With r²SCAN, we obtain for orthorhombic Ge1 Si7 Ta4 (Pmm2) (on the lattice of W4GeSi7) a density of states N(E) averaged over approximately EF ± 0.4 eV of 0.255 states/eV per atom.
Calculations on tetragonal Pt1 Ru1 W2 (P4/mmm) with SOGGA (remark: without LO-TO splitting) yield a highest-frequency Γ mode without LO–TO splitting of 220 cm-1.
Calculations on orthorhombic C4 Hf3 Mo1 (Cmmm) with SOGGA yield a density of states N(E) averaged over approximately EF ± 0.2 eV of 0.358 states/eV per atom.
Calculations on orthorhombic Al1 B1 P2 (Pmn21) (+0.8% uniaxial strain along [001]) with HSE06 yield a calculated band gap Eg of 1.29 eV.
With MS1, we obtain for tetragonal Cu1 Ge2 Ni2 Pd1 (P4mm) a density of states N(E) averaged over approximately EF ± 0.2 eV of 0.510 states/eV per atom.
With r2SCAN+D3(BJ), we obtain for monoclinic Ga2 In3 P2 Sb3 (C2) (+1.6% biaxial strain in the (010) plane) a volume of 28.6 Å3/atom.
With r²SCAN, we obtain for orthorhombic Ga1 Mg2 Si1 (Amm2) a lowest zone-center optical phonon frequency (negative if imaginary) of 134.1 cm-1.
Calculations on paramontroseite VO2 (-2.4% biaxial strain in the (010) plane) with PBEsol+U yield a density of states N(E) averaged over approximately EF ± 0.4 eV of 0.387 states/eV per atom, a spin polarization P close to the Fermi level of 100 % and a largest local spin magnetic moment μ_spin of 1.145 μB.
Calculations on cubic Ag1 Al1 Sr2 (Fm-3m) (on the lattice of Sr2AgZn) with GGA-PBEsol yield an electron-phonon coupling strength λ of 0.446 and a mean free path le of conduction electrons at 300 K of 4.553 nm.
Calculations on monoclinic Ba3 Hf2 S8 Sr1 (C2) with PET-OMat-S (machine-learned potential) yield a bulk modulus B of 28 GPa.
With r2SCAN+D3(BJ)-ATM, we obtain for monoclinic Ag2 S3 Si1 (Cc) (remark: doubtful: it includes the strain energy of another functional's geometry) a ΔHf of -0.51 eV/atom.
Calculations on orthorhombic Cd1 Cs1 Cu1 S2 (Cmme) with AK13 yield a hole effective mass (harmonic mean over directions) of 2.129 m0.
Calculations on SrPtZn (P63/mmc) with SevenNet-l3i5 (machine-learned potential) yield a Voigt–Reuss–Hill shear modulus of 15.90 GPa, an E_VRH of 43.80 GPa, an elastic stiffness c11 of 104.6 GPa, an elastic stiffness c12 of 78.84 GPa, an elastic stiffness c13 of 49.41 GPa and an elastic stiffness c33 of 51.11 GPa.
With HSE06, we obtain for CrNi4 (I4/m) (on the lattice of MoNi4) a density of states N(E) averaged over approximately EF ± 0.2 eV of 0.669 states/eV per atom.
With HISS, we obtain for TiZrIn (I4mm) (on the lattice of ScZrIn) a calculated band gap Eg of 0.00 eV.
With HSE06, we obtain for monoclinic Ag3 Ni1 Pd1 (P2/m) (at 8 GPa) a calculated band gap Eg of 0.00 eV.